First-principles data

At the r2SCAN meta-GGA level, LiTaO3 (lithium metatantalate) (P4mm) shows a spontaneous polarisation of 27.7 μC/cm², a switching barrier upper bound of 34.2 meV/atom, a polar well depth upper bound of 34.2 meV/atom, an ideal switching field upper bound of 27.0 MV/cm and a non-polar reference's energy above the crystal of 34.2 meV/atom. When LiTaO3 (lithium niobate type, R3c) is measured, the spontaneous polarisation is 50 μC/cm² (maximum value). At the r2SCAN meta-GGA level, Sr3IrO6 (P1) shows a spontaneous polarisation of 8.0 μC/cm², a switching barrier upper bound of 13.1 meV/atom, a polar well depth upper bound of 2.1 meV/atom, an ideal switching field upper bound of 85.9 MV/cm and a non-polar reference's energy above the crystal of 2.1 meV/atom. At the r2SCAN meta-GGA level, ZnBeS2 (Pmc2_1) shows a spontaneous polarisation of 71.1 μC/cm², a switching barrier upper bound of 211 meV/atom, a polar well depth upper bound of 211 meV/atom, an ideal switching field upper bound of 41.8 MV/cm and a non-polar reference's energy above the crystal of 211 meV/atom.